DFT results

Q: What does ωB97M-V//r²SCAN+rVV10 give for the reaction Si-H* + SiH(NMe2)3 → Si-SiH(NMe2)2* + HNMe2 (ligand exchange on a hydrogen-ended surface) on Si₀.₅Ge₀.₅(100)-(2×1) slab whose dimer atoms each carry one H (lateral cell area of 1.22 nm²) (remark: not checked against measurements; includes a rearrangement after desorption; one random arrangement of the alloy)?
A: The desorption energy of the gaseous product is -0.14 eV.

Q: What does r2SCAN give for Sn-doped GaAs (F-43m, 6.9×10²⁰ cm⁻³, 3.12% of Ga sites substituted) (periodic dopants in charge state q = 0, undoped lattice parameters from r2SCAN, w/o SOC) (remark: not checked against measurements)?
A: The EF relative to the CB edge (undoped host, rigid bands, equal number of added electrons) is 0.747 eV and the DOS at the Fermi level in the rigid-band approximation (undoped host, same electron density) is 3.3e+21 per eV per cm³.

Task: estimate the r²SCAN+rVV10 result for the band of the bend of OH bonded to Si (mixed with the motion of the slab's own bonds; Si-O stretch of OH bonded to Si; the higher in wavenumber of 2 such; 3 modes per cell) at the reacting site before the step O-H* + HfCl4 → O-HfCl3* + HCl on α-cristobalite SiO2(101) with 4.9 single silanols per nm² (1.6 nm² cell).
Answer: contribution of the assigned motion to the band 58 %

Q: What does HSE06 ΔSCF on r²SCAN+rVV10 geometries give for a C atom (in CH3; bonded to 3 H, and to Si of the surface) of reacted InMe3 (split into C2H6In (on N) and CH3 (on Si)) on a-Si₃N₄ with 4.3 NH₂/nm² and 4.3 NH/nm² (surface coverage 0.86 nm⁻²) (remark: not checked against measurements; one small patch, and a learned potential made the glass; the surface is metastable, as it has a lower form; other products may be lower)?
A: The C 1s CLS (ref.: C bonded to 3 H and In in InMe3 gas) is -1.07 eV.